First-principles data

Q: What does B3LYP-D4/C-PCM with 12 explicit outer waters give for [Ce(C6H6O7)(H2O)5]2+ (solvent: water) (square antiprismatic, singlet, ligand bound by 1 alcohol O and 2 carboxyl O, protonated at carboxyl O ×2; ligand, in any protonation state: citrate)?
A: The mean bond length from Ce to the ligand's alcohol O is 2.087 Å, the mean bond length from Ce to the ligand's carboxyl O is 2.421 Å, the mean bond length from Ce to water is 2.505 Å, the number of hydrogen bonds donated to the outer waters is 10 and the number of hydrogen bonds accepted from the outer waters is 7.